## Co$_{6}$NbMo (P4/mmm, tetragonal)
r2SCAN+rVV10 results
density of states within about 0.2 eV of the Fermi level: 0.887 states/eV per atom